Within r2SCAN on HSE06 geometries, a pair made of a C antisite on the Si site and an interstitial H atom in 4H-SiC (4H polytype, charge 0, spin 1/2, on the hexagonal site of Si, about Cs symmetry, nucleus: C with 1 H at 1.09 Å and 3 Si at 1.85 Å, 2.74 Å from the atom with the most spin) (remark: in a test radical the isotropic part was over 25% off the all-electron value) is found to have a ¹³C Fermi contact term a of 47.2 MHz and an axial component b of the carbon-13 hyperfine tensor (A∥ = a + 2b) of 6.29 MHz.